First-principles data

Calculations on K diffusing by the vacancy mechanism in Al2Cu [#140] (on Al's site, paired with a vacancy of Al) with r2SCAN meta-GGA (remark: not checked against measurements; activation energies built on it missed their lab check) yield a migration barrier (along [001]) of 1.89 eV, a upper bound on the migration barrier (in all three dimensions) of 1.95 eV and a top of the highest hop in which the guest moves (above the lowest guest-vacancy pair) of 1.71 eV. With PBE0-D3(BJ)//ωB97X-D3(BJ), we obtain for the reaction of gaseous BHCl2 with BH3 to give two molecules of BH2Cl (remark: not checked against measurements) a reaction enthalpy at 298 K of -10.0 kJ/mol. With r2SCAN meta-GGA, we obtain for He trapped at a vacancy of Pd in Pd2Si [P-62m] (the lowest of the inequivalent Pd sites) (remark: not checked against measurements) a log10 of the vacancies per host atom needed to trap half of the He (100 °C) of -19.3, a log10 of the vacancies per host atom needed to trap half of the He (400 °C) of -11.0 and a log10 of the vacancies per host atom needed to trap half of the He (800 °C) of -7.1. Calculations on an F atom (in HF; bonded to H; accepting 2 H bonds from N, donating an H bond to N) of reacted ClF3 (split into ClF2 (with no bond to the surface) and F (on H)) on AlN(0001) with 0.75 ML NH2 and 0.25 ML NH3 together capping every top Al atom (coverage 1.00 per nm²) with PBEsol ΔSCF on r²SCAN+rVV10 geometries (remark: its lab check passed, but had no case like this; the slab has an unscreened polarization field; the slab's own field lowers the top's lines by roughly 0.55 eV against the substrate's; other products may be lower) yield a core-level F 1s binding energy (from the vacuum level of the adsorbate-free surface, calibrated to one measured line) of 687.58 eV.